Mg5Zn2O7 (C2/m); HSE06; magnetization M 0.00 μB/atom
Ta₃Mo₂Bi₂ (I4/mmm); r2SCAN; magnetization M 0.00 μB/atom
B₂₅C₆N₂₅ (P1); HSE06; magnetization M 0.00 μB/atom
ZnAlPSe (P3m1); r²SCAN+rVV10; magnetization M 0.00 μB/atom
orthorhombic Pr₂NiO₄ (Cmce); r²SCAN+U (remark: 4f moments left out); magnetization M 0.00 μB/atom
MnAuHg (P4/nmm); r2SCAN; magnetization M 1.50 μB/atom
KIrPtSi₂ (I-4m2); r2SCAN; magnetization M 0.00 μB/atom
CsSi₂₇Sb₃ (P-31m); r2SCAN; magnetization M 0.00 μB/atom
Pb₁₇BiTi₆O₃₆ (P1); r²SCAN+rVV10; magnetization M 0.00 μB/atom
NaZn₂AlTe₄ (I-4); r2SCAN; magnetization M 0.00 μB/atom
Cs20Li2Cu8GeNb8MoTe40 (C2); r2SCAN; magnetization M 0.00 μB/atom
Zn4(O2)(SeO4)3 (I-4); HSE06; magnetization M 0.00 μB/atom
spinel MgSc₂Se₄ (Fd-3m); r2SCAN; magnetization M 0.00 μB/atom
KCu2Rh6O12 (C2/m); r2SCAN (remark: the magnetic order is undecided); magnetization M 0.14 μB/atom
Ge₁₂Si₁₂O₄₇Se (P1); r2SCAN; magnetization M 0.00 μB/atom
Y₃Pd (Pnma); r2SCAN; magnetization M 0.18 μB/atom
Ge₁₇Se₂ (P-4m2); r²SCAN+rVV10; magnetization M 0.00 μB/atom
Fe3AlGeSi2 (Pmma); r2SCAN; magnetization M 0.00 μB/atom
PtAu₂ (P-3m1); r²SCAN+D4; magnetization M 0.00 μB/atom
FeNi₂Te (Cmcm); r2SCAN (remark: the magnetic order is undecided); magnetization M 0.94 μB/atom
Cs₄Pr₆OsI₁₃ (C2/m); r²SCAN+rVV10 (remark: 4f moments left out; the magnetic order is undecided); magnetization M 0.04 μB/atom
NbFeAl₂ (Pbam); r2SCAN (remark: the magnetic order is undecided); magnetization M 0.00 μB/atom
NaZr₆Al₆C₉Sb₂ (P-3m1); r²SCAN+rVV10; magnetization M 0.00 μB/atom
Ti3N4 (Pm-3m); r2SCAN; magnetization M 0.11 μB/atom